| compound | symmetry | method | lowest optical-branch frequency at the BZ center (negative for an imaginary mode) [1/cm] |
|---|---|---|---|
| calcium titanium sulfide | P4mm, tetragonal | SevenNet-0 (machine-learned potential) | 25.49 |